DFT results

formula & space group & system & method & remark & result \\
\hline
In$_{5}$P$_{3}$As$_{2}$ & C2/m & Sn$_{P}$ (site 2 of 2), on 1 of 9 sublattice sites & r2SCAN-L & doubtful: it includes the strain energy of another functional's geometry & energy of substitution 0.68 eV \\
WTa$_{3}$Se$_{8}$ & Cm & free-standing 2D crystal, 2L & WC & - & work function 5.40 eV \\
Ba4SbI5 & C2/m & - & hybrid DFT (HSE06) & - & calculated electronic band gap 2.07 eV \\
Ni$_{3}$Rb$_{2}$S$_{4}$ & Fmmm & - & MACE-MPA-0 (machine-learned potential) & - & average volume per atom 23.5 Å³ per atom \\